Simulation summary

Sc2CI2 in R-3m (relaxed from R-3m) was studied in SevenNet-l3i5+D3(BJ) (machine-learned potential), where its volume per atom equals 22.1 Å3/atom. Within GGA-PBEsol, CaMgYTaO6 in F-43m is found to have a harmonic mean of the directional hole effective masses of 1.115 m0. Within r²SCAN+D3(BJ), C10H8Br2Cl2N2Pt in P-1 (at 2 gigapascals) (remark: without LO-TO splitting) is found to have a highest Γ-point phonon frequency of 3229 cm^-1. Pb3ZrTi2O9 in P4/mmm (at 1.5 gigapascals) was studied in r²SCAN, where its volumetric change equals -0.811 %.